First-principles data

According to rev-vdW-DF2, CH3C(C)CC(CH3)CO adsorbed on the Ru (10-11) facet has a minimum adsorbate–surface C–Ru distance of 2.03 angstrom, a minimum adsorbate–surface O–Ru distance of 2.10 angstrom, a longest intra-adsorbate C-C bond length of 1.50 angstrom and a carbon–oxygen bond length in the adsorbate of 1.37 angstrom.